First-principles data

With PBEsol on r²SCAN geometries, we obtain for one impact of a neutral 50 eV Ar atom on Si(111) surface terminated by one H per top-layer Si, after replacement of 7.8 per nm² of the H by F (incident along the normal, aimed at a point 0.1 Å from the highest Si atom, on a line that passes 0.10 Å from F 1.6 Å above the top and 0.10 Å from Si at the top, slab at 0 K, at the moment of the greatest force on the projectile) (remark: not checked against measurements; one trajectory, not a mean) a potential energy relative to the slab at rest and the projectile at infinity of 22.36 eV.